Simulation summary

r2SCAN meta-GGA predicts that orthorhombic Mg4Ta2Pd3Pt3 (Pmma) (2/2 superlattice) (remark: doubtful: the k-mesh, or the interpolation on it, may be too coarse) has a lattice constant a of 4.150 Å, a b of 10.96 Å and a cell length c of 8.293 Å.
r2SCAN meta-GGA gives tetragonal ScHfRuCo (P4mm) a lattice constant a of 3.186 Å, a cell length c of 6.368 Å, a calculated density of 9.849 g/cc, a mean distance to the closest neighbouring atom of 2.741 Å and an average nearest-neighbor distance around Hf (CN = 14) of 2.926 Å.
HSE06+D3 predicts that a 2D slab of ZrSeHI (two monolayers in the same orientation, selenium above hydrogen) has a lattice constant a of 3.668 Å, a thickness excluding van der Waals radii of 11.11 Å and a vertical separation of the two layer centers of 7.315 Å.
r2SCAN meta-GGA gives hexagonal HfZrCS (P-6m2) a lattice constant a of 3.403 Å, a cell length c of 12.11 Å, a calculated density of 8.579 g/cc, a mean distance to the closest neighbouring atom of 2.393 Å and an average nearest-neighbor distance around S (CN = 6) of 2.676 Å.
r2SCAN meta-GGA gives CsCl-type RhIn (Pm-3m) a lattice constant a of 3.209 Å, a calculated density of 10.94 g/cc, a mean distance to the closest neighbouring atom of 2.779 Å and an average nearest-neighbor distance around In (CN = 8) of 2.779 Å. Measurements on it find a = 3.2 Å (CsCl type (B2)).
HSE06 hybrid DFT predicts that tetragonal Al2Te3 (I41md) has a lattice constant a of 7.738 Å, a cell length c of 11.98 Å, a calculated density of 4.043 g/cc, a mean distance to the closest neighbouring atom of 2.601 Å and an average nearest-neighbor distance around Al (CN = 4) of 2.640 Å. Experimentally, Al2Te3 (hexagonal) has a density of 4.5 g/cm³ (298 K).
r2SCAN meta-GGA predicts that monoclinic Ta2Al3 (C2/m) has a lattice constant a of 9.377 Å, a b of 3.676 Å, a cell length c of 6.466 Å, a calculated density of 8.964 g/cc, a mean distance to the closest neighbouring atom of 2.728 Å and a lattice angle β of the conventional cell of 132.6 deg.
r²SCAN+D3(BJ) predicts that a 2D slab of SnAsSe3 (parallel-stacked bilayer with Se directly above non-interfacial Se) has a lattice constant a of 3.849 Å, a mean distance to the closest neighbouring atom of 2.702 Å, a thickness excluding van der Waals radii of 16.09 Å and a vertical separation of the two layer centers of 9.485 Å.